Relaxed structures from a DFT study of these cases:
- an O vacancy with added N near the interface of amorphous HfO2 on amorphous Al2O3
- an O vacancy near the interface of amorphous HfO2 on amorphous Al2O3

They can include metastable forms and reference structures, such as a clean host or a free molecule. Learned potentials proposed many of the starting structures, and made any amorphous part.

A periodic cell (Al52Hf40NO157, charge -1), relaxed in r2SCAN:
250
Lattice="11 0 0 0 11 0 0 0 23.3476" pbc="T T T"
Al 3.332 7.169 0.014
O 0.764 4.527 0.152
Hf 0.061 6.566 0.264
Hf 1.207 9.516 0.328
Hf 4.704 2.304 0.449
O 2.425 0.184 0.516
O 9.674 3.092 0.504
O 3.775 5.459 0.527
O 7.123 7.261 0.639
Hf 8.171 1.857 0.798
Hf 4.517 10.002 0.97
Hf 8.06 8.954 1.067
O 1.756 7.627 1.164
O 10.039 8.232 1.154
O 4.433 7.834 1.332
O 8.602 10.997 1.459
O 7.482 4.975 1.591
O 0.998 1.954 1.679
O 6.317 9.838 1.793
Hf 5.362 5.834 1.867
O 4.4 1.153 2.011
O 5.064 3.768 1.971
O 10.185 5.64 2.015
Hf 0.073 3.782 2.162
O 0.86 9.899 2.328
O 7.045 1.769 2.602
O 3.416 9.942 2.636
Hf 2.346 0.741 2.762
O 1.635 4.436 3.065
Hf 2.883 8.004 3.072
Hf 10.638 8.403 3.153
O 8.435 9.054 3.16
Hf 8.434 5.273 3.337
O 3.89 6.286 3.324
Hf 7.388 10.908 3.367
O 9.545 3.484 3.535
O 6.597 6.475 3.489
Hf 5.291 2.645 3.679
O 1.146 7.235 3.693
O 3.476 1.852 4.141
O 9.406 6.984 4.175
O 7.093 3.98 4.341
O 1.253 0.882 4.444
O 8.954 0.582 4.496
O 4.513 4.242 4.635
Hf 2.605 5.163 4.633
Hf 7.446 7.945 4.735
O 6.344 9.768 4.71
O 3.203 8.562 4.947
O 10.751 9.205 4.98
Hf 8.383 2.531 5.081
O 6.449 1.58 5.168
Hf 10.758 0.152 5.506
O 1.892 3.527 5.584
Hf 5.702 5.569 5.686
O 7.725 6.068 5.772
O 5.737 7.605 5.86
O 1.308 6.078 6.04
Hf 4.627 9.312 6.021
O 4.176 0.296 6.079
Hf 2.627 1.655 6.125
O 10.033 5.101 6.103
Hf 10.51 7.198 6.072
O 10.262 2.115 6.209
O 8.566 8.628 6.214
O 3.79 5.902 6.468
O 1.412 0.055 6.836
O 8.06 3.203 6.925
O 4.332 2.851 7.033
Hf 0.601 4.148 7.027
Hf 5.643 1.271 7.219
O 0.894 8.24 7.309
O 9.897 10.649 7.409
Hf 8.42 5.124 7.51
O 7.721 0.869 7.559
O 6.251 5.034 7.563
Hf 7.92 9.878 7.568
Hf 2.523 6.986 7.665
O 5.875 10.143 7.668
O 9.586 6.933 7.844
O 3.676 8.729 7.828
O 1.587 2.455 7.853
Hf 9.41 1.872 8.153
O 10.047 3.844 8.406
O 1.47 5.361 8.4
Hf 0.625 9.967 8.371
O 3.844 0.808 8.647
Hf 4.862 4.054 8.683
O 5.979 2.376 8.967
O 4.097 5.92 9.323
O 8.374 9.277 9.343
O 10.962 0.856 9.384
Hf 4.254 9.945 9.424
Hf 2.209 1.674 9.622
O 8.363 5.504 9.551
O 3.134 3.55 9.72
O 2.105 10.38 9.75
Hf 9.421 7.364 9.846
O 2.191 7.349 9.907
O 10.964 8.738 9.91
O 5.739 8.466 9.992
O 8.855 2.265 10.071
Hf 2.115 5.271 10.305
O 5.83 10.967 10.4
O 0.686 3.884 10.633
Hf 9.48 4.172 10.718
Hf 5.611 1.91 10.93
O 5.64 3.997 10.854
Hf 4.496 7.157 10.89
Hf 7.211 9.608 11.038
O 10.51 6.175 11.06
O 3.608 8.986 11.238
Hf 10.181 0.887 11.316
O 3.715 1.523 11.257
O 8.247 7.833 11.375
Hf 1.496 8.907 11.361
O 1.276 1.507 11.584
O 8.26 0.237 11.764
O 3.132 5.973 12.002
Al 6.511 4.813 12.138
O 6.025 6.531 12.1
O 10.976 10.143 12.089
O 10.147 2.671 12.264
Al 0.82 3.245 12.276
N 8.337 4.736 12.303
Al 2.71 1.241 12.735
O 6.486 1.958 12.742
Al 10.619 6.395 12.857
Al 7.487 7.34 12.928
O 1.084 7.503 12.854
O 6.825 9.105 12.965
O 0.549 4.86 13.166
O 2.118 10.437 13.199
Al 8.09 1.146 13.392
O 2.214 2.976 13.367
O 4.207 0.649 13.647
Al 2.635 6.615 13.616
O 9.791 0.609 13.757
O 9.104 6.985 13.759
O 6.391 4.38 13.909
Al 0.338 10.608 13.879
O 3.508 8.165 13.981
Al 8.17 4.245 14.075
Al 5.615 1.471 14.237
Al 3.562 10.001 14.252
O 8.535 2.588 14.435
O 4.286 5.783 14.486
O 6.961 0.346 14.583
Al 1.482 4.116 14.695
O 6.675 7.34 14.712
Al 6.802 9.561 14.688
O 0.901 1.175 14.835
Al 10.227 2.032 14.915
Al 4.838 7.444 14.979
O 1.897 5.862 15.101
Al 5.218 4.485 15.182
O 10.875 9.581 15.242
O 5.118 9.468 15.293
O 10.818 3.729 15.36
O 5.164 2.65 15.508
Al 8.355 7.231 15.6
O 8.245 9.129 15.625
O 8.434 5.139 15.681
O 3.092 10.826 15.784
Al 2.202 1.354 16.02
O 2.402 3.216 15.987
O 10.037 6.99 16.256
O 9.76 1.163 16.387
Al 10.283 5.136 16.426
Al 9.321 10.375 16.367
Al 0.061 8.396 16.532
O 4.258 7.256 16.656
Al 2.328 6.249 16.828
O 5.8 4.862 16.873
Al 4.343 10.247 16.988
O 1.629 7.886 17.195
Al 5.553 2.31 17.26
Al 7.607 4.814 17.307
O 7.272 2.875 17.385
O 0.777 5.427 17.357
O 7.416 6.985 17.365
O 5.373 0.613 17.541
Al 8.562 1.678 17.545
O 8.015 0.006 17.575
O 2.507 1.549 17.735
Al 5.662 7.517 17.705
O 10.33 9.634 17.653
Al 2.517 3.389 17.787
O 9.568 4.426 17.928
O 3.203 5.141 17.949
O 5.529 9.227 17.923
O 2.965 10.054 18.197
O 4.43 3.122 18.454
Al 4.917 4.942 18.481
Al 6.756 10.328 18.579
Al 2.123 8.648 18.703
O 1.149 3.511 18.965
Al 0.16 5.03 19.03
O 9.168 2.057 19.134
O 7.597 5.135 19.095
O 5.352 6.571 19.136
Al 2.699 0.499 19.237
Al 8.013 7.004 19.217
Al 10.689 10.353 19.231
O 7.599 8.896 19.396
O 0.862 0.611 19.535
O 9.724 6.929 19.508
Al 8.793 3.845 19.563
O 0.699 8.99 19.703
O 3.074 7.906 19.949
O 1.111 6.246 19.973
O 6.706 0.423 20.087
Al 0.992 2.271 20.202
O 2.746 1.972 20.298
O 5.333 4.452 20.291
Al 3.966 3.202 20.399
O 9.453 10.773 20.391
Al 8.266 1.276 20.507
O 10.236 4.248 20.542
Al 0.007 7.558 20.47
O 3.797 10.64 20.525
O 7.808 3.028 20.823
Al 2.696 6.302 20.777
Al 5.765 6.121 20.955
O 7.282 7.043 20.964
O 2.969 4.525 21.127
Al 7.266 8.786 21.126
Al 4.005 8.884 21.136
Al 5.294 0.317 21.256
O 5.069 2.251 21.427
O 5.678 9.395 21.541
Al 6.384 3.509 21.634
O 4.352 6.971 21.711
O 0.482 2.427 21.91
Al 9.543 10.647 22.139
O 0.082 8.1 22.182
O 8.483 1.037 22.297
Al 10.381 3.894 22.345
O 6.446 5.126 22.377
O 1.959 6.364 22.43
O 8.382 9.328 22.416
O 9.459 5.565 22.729
O 3.139 8.978 22.774
Al 2.515 4.58 22.904
O 0.082 10.97 22.885
O 5.184 0.412 23.039
O 2.837 2.817 23.241
Al 1.357 1.574 23.285
O 6.625 2.758 23.297
Al 7.794 5.743 23.342

A periodic cell (Al52Hf40NO157, net moment 1 μB), relaxed in r2SCAN:
250
Lattice="11 0 0 0 11 0 0 0 23.3476" pbc="T T T"
Al 3.313 7.17 0.023
O 0.76 4.524 0.154
Hf 0.053 6.563 0.253
Hf 1.197 9.513 0.342
Hf 4.699 2.306 0.449
O 2.423 0.179 0.533
O 9.675 3.088 0.516
O 3.761 5.461 0.532
O 7.117 7.26 0.639
Hf 8.174 1.851 0.814
Hf 4.517 9.999 0.973
Hf 8.065 8.949 1.089
O 1.746 7.617 1.173
O 10.05 8.236 1.153
O 4.426 7.835 1.33
O 8.597 10.988 1.472
O 7.486 4.975 1.597
O 0.995 1.949 1.684
O 6.315 9.833 1.803
Hf 5.365 5.829 1.853
O 4.409 1.156 2.014
O 5.068 3.765 1.963
O 10.195 5.652 2.021
Hf 0.076 3.78 2.156
O 0.875 9.873 2.351
O 7.064 1.77 2.622
O 3.432 9.94 2.651
Hf 2.35 0.731 2.759
O 1.649 4.418 3.051
Hf 2.897 8.001 3.072
Hf 10.662 8.341 3.146
O 8.441 9.037 3.169
Hf 8.434 5.265 3.343
O 3.907 6.284 3.322
Hf 7.381 10.896 3.374
O 9.545 3.48 3.532
O 6.596 6.463 3.495
Hf 5.29 2.635 3.667
O 1.178 7.188 3.705
O 3.482 1.831 4.141
O 9.419 6.967 4.182
O 7.086 3.966 4.344
O 1.261 0.859 4.445
O 8.964 0.552 4.485
O 4.509 4.231 4.615
Hf 2.609 5.163 4.607
Hf 7.458 7.933 4.734
O 6.347 9.747 4.722
Hf 8.388 2.504 5.049
O 3.213 8.526 4.959
O 10.771 9.156 4.977
O 6.449 1.551 5.15
Hf 10.767 0.105 5.482
O 1.908 3.515 5.566
Hf 5.715 5.55 5.648
O 7.748 6.043 5.746
O 5.757 7.581 5.872
O 1.331 6.056 6.047
Hf 4.638 9.28 6.024
O 4.175 0.261 6.082
Hf 2.627 1.628 6.101
O 10.058 5.09 6.114
Hf 10.53 7.185 6.081
O 10.281 2.079 6.17
O 8.574 8.611 6.219
O 3.814 5.86 6.478
O 1.417 0.019 6.828
O 8.097 3.174 6.904
O 4.343 2.817 7
Hf 0.641 4.136 7.007
Hf 5.648 1.238 7.188
O 0.917 8.21 7.316
O 9.903 10.623 7.41
O 7.726 0.821 7.497
O 6.28 5.011 7.528
Hf 8.428 5.109 7.478
Hf 7.921 9.834 7.583
Hf 2.552 6.954 7.66
O 5.879 10.114 7.688
O 1.596 2.43 7.83
O 9.59 6.933 7.849
O 3.695 8.697 7.842
Hf 9.426 1.792 8.072
O 10.077 3.798 8.389
O 1.484 5.343 8.409
Hf 0.65 9.936 8.363
Hf 4.876 4.034 8.624
O 3.861 0.787 8.66
O 5.999 2.361 8.932
O 4.114 5.902 9.305
O 10.995 0.819 9.368
O 8.394 9.251 9.375
Hf 4.274 9.927 9.422
O 8.4 5.478 9.529
Hf 2.208 1.661 9.611
O 3.173 3.519 9.669
O 2.122 10.34 9.751
O 2.225 7.316 9.932
Hf 9.428 7.328 9.86
O 10.987 8.688 9.919
O 8.856 2.183 9.978
O 5.787 8.447 10.017
Hf 2.183 5.236 10.295
O 5.846 10.942 10.422
Hf 9.626 4.042 10.487
O 0.793 3.779 10.566
O 5.576 3.982 10.815
Hf 5.601 1.896 10.879
Hf 4.531 7.136 10.875
O 10.541 6.055 11.001
Hf 7.24 9.601 11.064
O 3.713 1.508 11.24
O 3.634 8.957 11.242
Hf 10.189 0.821 11.285
Hf 1.516 8.879 11.353
O 8.343 7.847 11.474
O 1.279 1.44 11.59
O 8.241 0.269 11.77
O 3.196 5.948 12.014
O 10.15 2.668 12.101
N 8.307 4.463 12.097
Al 6.459 4.729 12.111
O 6.113 6.482 12.059
O 10.977 10.104 12.112
Al 0.857 3.164 12.237
Al 2.741 1.208 12.724
O 6.481 2.089 12.702
Al 10.719 6.263 12.769
O 1.1 7.44 12.832
Al 7.469 7.329 12.978
O 6.83 9.09 13
O 0.616 4.762 13.11
O 2.125 10.46 13.227
Al 8.123 1.311 13.338
O 2.234 2.906 13.367
O 4.26 0.637 13.627
O 9.042 6.39 13.578
Al 2.714 6.609 13.63
O 9.816 0.714 13.7
O 6.532 4.549 13.91
Al 0.334 10.661 13.88
Al 8.339 4.528 14.036
O 3.528 8.191 14
Al 5.626 1.546 14.195
O 8.611 2.782 14.326
Al 3.58 10.02 14.262
O 7.009 0.461 14.532
O 4.338 5.845 14.498
Al 1.503 4.093 14.681
O 6.727 7.299 14.747
Al 6.819 9.694 14.672
O 0.862 1.198 14.894
Al 10.214 2.103 14.928
Al 4.874 7.513 15.02
O 1.919 5.845 15.078
Al 5.328 4.579 15.169
O 10.822 9.624 15.221
O 5.163 9.493 15.305
O 5.196 2.756 15.436
O 10.819 3.801 15.359
O 8.217 9.167 15.622
O 8.412 5.193 15.808
O 3.093 10.841 15.777
Al 8.198 7.292 15.879
Al 2.19 1.358 16.039
O 2.396 3.211 15.992
O 9.97 7.064 16.216
O 9.662 1.202 16.345
Al 10.247 5.18 16.449
Al 9.314 10.405 16.361
Al 0.046 8.44 16.511
O 4.274 7.323 16.684
Al 2.287 6.262 16.814
O 5.833 4.884 16.897
Al 4.333 10.3 17.012
Al 5.51 2.367 17.204
O 1.616 7.919 17.159
Al 7.619 4.669 17.345
O 5.333 0.688 17.436
O 7.247 2.848 17.381
O 0.731 5.5 17.361
O 7.346 7.154 17.477
Al 8.522 1.655 17.576
O 10.334 9.679 17.642
O 8.006 10.981 17.605
O 2.498 1.558 17.748
Al 2.531 3.395 17.787
Al 5.597 7.603 17.806
O 3.19 5.17 17.913
O 9.585 4.387 17.951
O 5.495 9.312 18.022
O 2.941 10.076 18.198
O 4.409 3.158 18.436
Al 4.899 4.973 18.476
Al 2.108 8.66 18.691
Al 6.811 10.295 18.668
O 1.163 3.539 18.957
Al 0.162 5.044 19.036
O 9.141 2.058 19.148
O 7.611 5.138 19.083
O 5.312 6.582 19.181
Al 10.685 10.376 19.239
Al 2.684 0.513 19.252
Al 7.996 7.001 19.267
O 0.851 0.637 19.546
O 9.715 6.915 19.512
O 7.615 8.894 19.485
Al 8.816 3.852 19.597
O 0.68 8.997 19.688
O 3.061 7.926 19.945
O 1.111 6.263 19.969
O 6.699 0.446 20.1
Al 0.993 2.302 20.206
O 2.746 1.992 20.3
O 5.351 4.447 20.287
Al 3.971 3.215 20.402
O 9.449 10.784 20.402
Al 8.265 1.286 20.539
Al 10.998 7.567 20.466
O 3.785 10.653 20.534
O 10.265 4.245 20.554
Al 2.688 6.32 20.782
O 7.835 3.052 20.867
Al 5.73 6.109 20.99
O 7.262 7.012 20.999
O 2.977 4.542 21.125
Al 3.983 8.9 21.144
Al 7.246 8.754 21.199
Al 5.283 0.326 21.265
O 5.068 2.257 21.432
O 5.66 9.395 21.559
Al 6.386 3.507 21.653
O 4.327 6.981 21.722
O 0.481 2.426 21.916
Al 9.543 10.639 22.149
O 0.071 8.103 22.176
O 8.479 1.026 22.317
Al 10.38 3.885 22.358
O 6.404 5.119 22.417
O 1.943 6.364 22.431
O 8.385 9.321 22.44
O 9.447 5.555 22.729
O 3.118 8.98 22.781
Al 2.51 4.579 22.905
O 0.081 10.97 22.896
O 5.175 0.413 23.044
O 2.831 2.816 23.237
Al 1.353 1.568 23.289
O 6.628 2.744 23.308
Al 7.784 5.74 23.345

A periodic cell (Al52Hf40NO157, net moment 1 μB), relaxed in r2SCAN:
250
Lattice="11 0 0 0 11 0 0 0 23.3476" pbc="T T T"
Al 3.311 7.169 0.012
O 0.758 4.523 0.156
Hf 0.057 6.562 0.242
Hf 1.194 9.501 0.346
Hf 4.704 2.319 0.442
O 2.424 0.171 0.549
O 9.676 3.092 0.521
O 3.762 5.463 0.532
O 7.121 7.264 0.654
Hf 8.177 1.851 0.809
Hf 4.524 9.999 0.963
Hf 8.079 8.952 1.092
O 1.755 7.603 1.167
O 10.07 8.243 1.162
O 4.428 7.84 1.32
O 8.601 10.988 1.483
O 7.492 4.982 1.596
O 0.989 1.94 1.687
Hf 5.368 5.839 1.841
O 6.321 9.834 1.805
O 4.411 1.182 2.019
O 5.078 3.78 1.952
O 10.202 5.663 2.034
Hf 0.078 3.776 2.149
O 0.919 9.825 2.377
O 7.07 1.776 2.619
O 3.473 9.951 2.664
Hf 2.353 0.726 2.761
O 1.659 4.406 3.033
Hf 2.905 8.015 3.055
Hf 10.686 8.288 3.16
O 8.445 9.026 3.177
Hf 8.437 5.263 3.337
O 3.924 6.304 3.326
Hf 7.382 10.899 3.367
O 9.548 3.485 3.541
O 6.604 6.466 3.508
Hf 5.272 2.644 3.651
O 1.214 7.136 3.693
O 3.457 1.85 4.133
O 9.425 6.954 4.21
O 7.08 3.973 4.343
O 1.242 0.856 4.44
O 8.966 0.555 4.484
O 4.485 4.245 4.586
Hf 2.572 5.198 4.589
Hf 7.466 7.937 4.74
O 6.38 9.754 4.753
Hf 8.383 2.505 5.043
O 3.191 8.513 4.959
O 10.777 9.135 4.982
O 6.442 1.553 5.122
Hf 10.758 0.093 5.481
O 1.874 3.544 5.564
Hf 5.696 5.567 5.595
O 7.739 6.042 5.767
O 5.745 7.587 5.854
O 4.142 0.245 6.036
Hf 4.614 9.277 6.018
Hf 2.612 1.65 6.09
O 1.297 6.078 6.06
Hf 10.466 7.183 6.141
O 10.268 2.083 6.186
O 10.023 5.104 6.159
O 8.593 8.563 6.262
O 3.794 5.848 6.475
O 1.405 0.029 6.829
O 4.304 2.791 6.913
O 8.084 3.179 6.903
Hf 0.623 4.154 7.017
Hf 5.633 1.22 7.126
O 7.723 0.816 7.448
O 0.853 8.202 7.367
O 9.895 10.62 7.415
O 6.248 5.024 7.49
Hf 8.359 5.101 7.5
Hf 7.909 9.833 7.581
Hf 2.539 6.962 7.657
O 5.862 10.123 7.668
O 1.576 2.455 7.84
O 3.663 8.719 7.833
O 9.525 6.858 7.948
Hf 9.395 1.795 8.076
O 10.032 3.843 8.423
O 1.468 5.359 8.423
Hf 0.666 9.969 8.369
Hf 4.827 4.027 8.521
O 3.816 0.798 8.61
O 5.95 2.328 8.823
O 4.088 5.931 9.266
O 10.976 0.827 9.374
O 8.39 9.272 9.374
Hf 4.278 9.97 9.407
Hf 2.227 1.69 9.613
O 3.198 3.547 9.664
O 8.151 5.448 9.664
O 2.128 10.36 9.763
O 2.224 7.344 9.945
Hf 9.486 7.41 9.897
O 8.808 2.199 9.976
O 5.772 8.488 9.964
O 10.989 8.731 9.959
Hf 2.201 5.258 10.3
O 5.867 0.002 10.389
Hf 9.731 3.969 10.517
O 5.747 4.055 10.518
O 0.858 3.743 10.565
Hf 5.667 1.979 10.843
Hf 4.515 7.167 10.843
O 10.538 6.029 10.969
Al 6.995 5.111 11.076
Hf 7.21 9.612 11.062
O 3.779 1.579 11.225
O 3.659 8.994 11.241
Hf 10.222 0.756 11.305
Hf 1.558 8.891 11.395
O 8.372 7.871 11.484
O 1.339 1.411 11.586
O 8.287 0.222 11.764
O 6.205 6.505 11.856
O 3.222 5.971 11.996
O 10.212 2.626 12.058
N 8.395 4.475 12.091
O 0.017 10.086 12.147
Al 0.918 3.126 12.245
Al 2.811 1.204 12.709
O 6.535 2.035 12.656
Al 10.726 6.235 12.764
O 1.108 7.417 12.808
Al 7.457 7.293 12.976
O 6.796 9.074 12.978
O 0.643 4.735 13.082
O 2.162 10.46 13.233
Al 8.149 1.292 13.334
O 2.275 2.886 13.381
O 9.051 6.382 13.547
O 4.31 0.623 13.601
Al 2.754 6.593 13.637
O 9.859 0.712 13.682
Al 0.375 10.668 13.912
O 6.556 4.545 14.01
Al 8.251 4.489 14.004
O 3.546 8.197 13.985
Al 5.665 1.569 14.165
O 8.654 2.763 14.299
Al 3.624 10.027 14.265
O 7.03 0.448 14.526
O 4.321 5.853 14.501
Al 1.518 4.093 14.688
O 6.73 7.314 14.726
Al 6.829 9.677 14.66
O 0.882 1.199 14.914
Al 10.233 2.103 14.934
Al 4.88 7.504 15.022
Al 5.325 4.558 15.14
O 1.912 5.85 15.069
O 10.846 9.623 15.228
O 5.177 9.488 15.314
O 10.846 3.792 15.364
O 5.168 2.704 15.454
O 8.233 9.156 15.606
O 8.45 5.202 15.825
O 3.138 10.871 15.772
Al 8.21 7.268 15.869
Al 2.223 1.378 16.039
O 2.418 3.227 15.999
O 9.986 7.067 16.213
O 9.665 1.191 16.339
Al 10.257 5.176 16.449
Al 9.31 10.395 16.366
Al 0.055 8.438 16.515
O 4.26 7.314 16.682
Al 2.309 6.267 16.81
O 5.809 4.872 16.901
Al 4.338 10.308 17.024
Al 5.514 2.354 17.209
O 1.624 7.919 17.163
Al 7.59 4.673 17.315
O 7.254 2.846 17.369
O 0.756 5.495 17.352
O 5.367 0.669 17.519
O 7.333 7.162 17.46
Al 8.526 1.652 17.568
O 10.336 9.675 17.645
O 8.006 10.978 17.603
O 2.523 1.565 17.75
Al 2.548 3.405 17.791
Al 5.589 7.597 17.8
O 3.196 5.176 17.934
O 9.637 4.385 17.975
O 5.471 9.299 18.024
O 2.932 10.084 18.193
O 4.416 3.154 18.451
Al 4.908 4.971 18.48
Al 6.766 10.33 18.646
Al 2.109 8.663 18.691
O 1.19 3.532 18.968
Al 0.18 5.022 19.018
O 9.138 2.057 19.142
O 7.621 5.142 19.055
O 5.319 6.583 19.184
Al 10.688 10.378 19.236
Al 2.688 0.516 19.252
Al 7.979 7.019 19.253
O 0.854 0.642 19.541
O 9.688 6.964 19.523
O 7.573 8.913 19.475
Al 8.826 3.859 19.582
O 0.689 9.005 19.696
O 3.062 7.923 19.943
O 1.096 6.263 19.965
O 6.699 0.452 20.116
Al 1.001 2.299 20.214
O 2.752 1.983 20.319
O 5.36 4.45 20.294
Al 3.976 3.212 20.399
O 9.454 10.785 20.402
Al 8.267 1.29 20.536
Al 10.991 7.574 20.461
O 3.795 10.648 20.53
O 10.274 4.24 20.557
Al 2.679 6.315 20.769
O 7.846 3.063 20.866
Al 5.729 6.117 20.99
O 7.258 7.021 21.001
O 2.98 4.54 21.123
Al 3.985 8.897 21.143
Al 7.241 8.767 21.191
Al 5.284 0.329 21.271
O 5.071 2.265 21.442
Al 6.393 3.516 21.649
O 5.656 9.397 21.592
O 4.324 6.984 21.723
O 0.481 2.418 21.924
Al 9.548 10.638 22.145
O 0.076 8.104 22.179
O 8.487 1.028 22.317
Al 10.379 3.881 22.353
O 6.399 5.127 22.425
O 1.941 6.358 22.424
O 8.387 9.321 22.441
O 9.448 5.557 22.733
O 3.109 8.981 22.778
Al 2.51 4.578 22.901
O 0.081 10.964 22.909
O 5.177 0.425 23.051
O 2.829 2.816 23.244
Al 1.355 1.561 23.294
O 6.637 2.752 23.307
Al 7.785 5.748 23.34
